Simulation summary

Task: estimate the r²SCAN+rVV10 result for a top Sn atom (originally bonded to 6 F) carrying 2 I (the surface has 2 F fewer) on (001) SnF4 (1.65 nm² cell) (remark: a state may be metastable).
Answer: q_Bader(Sn) 2.27 e, Q_Bader(ligands, total) -0.41 e, Δz(Sn), outward positive 0.58 Å, length of the shortest bond between Sn and a surface atom 2.05 Å and number of bonds anchoring the tin atom to the surface that remain 3